Computed values

hybrid DFT (HSE06) run on CaPbF4 in P4/mmm finished: crystal density = 5.746 g cm⁻³, avg. NN distance r_NN = 2.436 Å, average nearest-neighbor distance around Ca (CN = 8) = 2.415 Å, average nearest-neighbor distance around Pb (CN = 8) = 2.539 Å
CHGNet 0.3.0+D3(BJ) (machine-learned potential) run on Cd3Zn2Se3STe in Cm finished: wavenumber of the lowest-lying optical phonon at the Brillouin zone centre (negative if imaginary) = 23.66 cm-1
GAM run on Zr2Ir in I4/mcm finished: average volume per atom = 20.4 Å³ per atom
DFT (PBEsol) run on Zn2In3AlO8 in R-3m finished: C33 = 271.0 GPa, C44 = 64.62 GPa, Poisson's ratio (Hill) = 0.311, polycrystalline longitudinal sound velocity = 6.269 km s⁻¹, polycrystalline transverse sound velocity = 3.286 km s⁻¹, Debye temperature (elastic) = 479.5 K
DD-r2SCANH run on InAl2N3 in I-4m2, +3% uniaxial strain along [110], other dimensions held finished: theoretical E_gap = 3.19 eV
DFT (PBEsol) run on CaTiPt2Ga in I-4m2 finished: bulk modulus B_0 = 120 GPa
DFT (r2SCAN) run on MgZn4SeTe4 in Imm2, -1.2% uniaxial strain along [001] finished: wavenumber of the lowest-lying optical phonon at the Brillouin zone centre (negative if imaginary) = 39.14 cm-1, mean clamped-ion dielectric constant = 6.950, polarization-averaged long-wavelength refractive index = 2.636
DFT (r2SCAN) run on Co2HfSi2 in I4/mmm, +2.4% shear strain between [100] and [001] (remark: without LO-TO splitting) finished: ω_max(Γ) = 536 cm-1